PET-OMat-S (machine-learned potential) run on Sc₂RuCd₂ (I4/mmm, #139) finished: C44 = 45.16 GPa, VRH Poisson's ratio = 0.273, longitudinal acoustic velocity (polycrystalline average) = 4.200 km s⁻¹, shear sound speed (polycrystalline) = 2.347 km s⁻¹, Debye characteristic temperature from elastic data = 285.8 K
HSE run on rock-salt indium monoselenide (remark: without LO-TO splitting) finished: highest optical phonon frequency at Γ = 88 cm⁻¹; vs experimental value: InSe (γ (3R), R3m): highest zone-centre phonon = 225 cm⁻¹ (single crystal, A1 nonpolar mode, Raman scattering)
rMS-RPBEl run on Zr₅Co (P4/mmm, #123), under +1.5% shear between [100] and [001] finished: density of electronic states g(E) within roughly 0.2 eV on either side of the Fermi level = 1.124 states/eV per atom
r²SCAN run on PdAu₂In (Fm-3m, #225) finished: crystallographic density D_x = 14.54 g/cm3, nearest-neighbor distance averaged over all atoms = 2.837 Å, a-axis lattice constant = 6.551 Å, shortest Au nearest-neighbor distance = 2.837 Å